Compound & Symmetry & Case & Functional & Remark & Result \\
\hline
TiSnTe$_4$ & P3m1 & - & r2SCAN+SOC & - & density of states within about 0.2 eV of the Fermi level 0.434 states/eV per atom \\
Sc$_2$YAlO$_6$ & R-3 & - & DFT (r2SCAN) & - & bulk modulus 160 GPa \\
Y$_6$AsPSe$_4$ & C2/m & - & DFT-LDA & doubtful: it includes the strain energy of another functional's geometry & energy of mixing from Y3PSe2 and Y3AsSe2 in the P-3m1 structure 0.464 meV/atom \\
Sr$_2$SiF$_8$ & C2/m & - & DFT (PBEsol) & - & lowest optical phonon at the zone centre (negative if imaginary) 78.79 cm⁻¹; mean electronic relative permittivity 2.137; long-wavelength refractive index (mean over directions) 1.462 \\
RbKNaAs & F-43m & - & MACE-MPA-0 (machine-learned potential) & - & formation energy -0.3 eV/atom \\
CoGaGe & F-43m & - & DFT (r2SCAN) & - & lattice constant a 5.584 Å; density 7.679 g/cm³; mean distance to the nearest neighbour 2.418 Å \\
LaZrCo$_2$Si$_2$ & P-3m1 & biaxially strained by -3% in the (0001) plane & hybrid DFT (HSE06) & - & volume 17 Å³/atom \\
BaPtWO$_6$ & P312 & - & DFT (r2SCAN) & - & density 7.344 g/cm³; mean distance to the nearest neighbour 2.022 Å; lattice constant a 5.294 Å; lattice constant c 5.704 Å; mean distance from the W site to its 6 nearest neighbours 1.928 Å \\